Ba₈Au₂P [C2/m, No. 12], (110)-oriented surface, film 15.9 angstroms in thickness by MS-PBEl => computed band-gap energy 0.00 eV
MgCdTe₂ [C2/m, No. 12], (010)-oriented surface, film 10.5 angstroms in thickness by GGA-PBEsol (remark: doubtful) => electronic density of states near the Fermi level (within about 0.2 eV) 0.265 states/eV per atom
MgCd2HgTe4 [P3m1], (11-20) surface, 11.5 Å film by GGA-PBEsol => electron affinity χ 4.02 eV
PdPtAs₄ [P2₁/c, No. 14], (001)-oriented surface, film 6.0 angstroms in thickness by r²SCAN => VBM depth below vacuum 5.13 eV
BeZn₃SeTe₃ [Cm, No. 8], (010)-oriented surface, film 10.3 angstroms in thickness by GGA-PBEsol => VBM depth below vacuum 5.33 eV
ZrCl₂I₂ [P2/c, No. 13], neutral interstitial Cu atom, periodic cell with 30 atoms by r²SCAN+D3(BJ)-ATM => largest on-site spin moment 0.242 μB
BaCdOS [P6₃mc, No. 186], (112̄0)-oriented surface, film 10.4 angstroms in thickness by HISS (remark: doubtful: it includes the strain energy of another functional's geometry) => surface energy 0.57 J/m^2
Mo₂S₃Te [C2/m, No. 12], neutral Mo-on-Te antisite, 24-atom supercell, referenced to the pure elements by PET-OMat-S (machine-learned potential) (remark: doubtful: it includes the strain energy of another functional's geometry) => E_form 3.99 eV
LiCl [P42/mnm], (101) surface, 10.1 Å film by r²SCAN+D4 => surface energy 0.32 J/m^2
ScSe [P6̄m2, No. 187], substitutional S impurity at the Se site, on 1 of 18 sublattice sites by GGA-PBEsol => substitution energy E_sub -0.45 eV
Cs₂PdTeO₆ [P3̄m1, No. 164], (112̄0)-oriented surface, film 6.4 angstroms in thickness by vdW-DF2 => VBM depth below vacuum 5.95 eV
WVS₄ [Cm, No. 8], nanosheet, thickness of 2 layers by mBEEF => electron work function 6.24 eV